First-principles data

Crystal & Case & Method & Remark & Energy with respect to 0.875 rock-salt CaO + 0.125 wurtzite ZnO [meV per formula unit] \\
\hline
Zn-doped rock-salt CaO (2 Zn replacing Ca in 16 formula units) & one quasi-random cell, stress-free & r2SCAN+rVV10 & not checked against measurements & 80.7 \\